Simulation summary

crystal  symmetry  system  theory  static permittivity entered in the AMSET transport calculation  effective polar phonon energy [meV]
Ba2Mg2SnN4  Ibam, orthorhombic  temperature: 300, bands: hse06, carriers: electrons, doping: 19  phonons at Γ and the response to a field (r²SCAN)  45.7  29
CuAlI4  I-4  temperature: 300, bands: hse06, carriers: holes, doping: 19  phonons at Γ and the response to a field (r²SCAN+rVV10)  5.4  22
KNa2BN2  I4/mmm  -  phonons at Γ and the response to a field (r²SCAN)  8.9  35
TlScSe2  R-3m, rhombohedral  temperature: 600, bands: hse06, carriers: electrons, doping: 19  phonons at Γ and the response to a field (r²SCAN+rVV10)  25.7  22
KHoS2  R-3m, rhombohedral  temperature: 300, carriers: holes, doping: 19  phonons at Γ and the response to a field (PBEsol)  12.3  35
LiCuIn2S4  I-4, tetragonal  -  phonons at Γ and the response to a field (r²SCAN)  9.1  36
YHTe  P-6m2, hexagonal  temperature: 300, bands: hse06, carriers: holes, doping: 19  phonons at Γ and the response to a field (r²SCAN)  15.6  40
MoSeS  P-3m1, trigonal  temperature: 300, bands: hse06, carriers: holes, doping: 19  phonons at Γ and the response to a field (r²SCAN+rVV10)  12.6  36
LaInH6  R-3, rhombohedral  temperature: 300, bands: hse06, carriers: holes, doping: 19  phonons at Γ and the response to a field (r²SCAN)  25.2  94
BaMgBiCl  P4/nmm, tetragonal  temperature: 300, bands: hse06, carriers: electrons, doping: 19  phonons at Γ and the response to a field (r²SCAN+rVV10)  14.0  19
tetragonal KN3  -  temperature: 300, bands: hse06, carriers: holes, doping: 19  phonons at Γ and the response to a field (r²SCAN)  5.2  27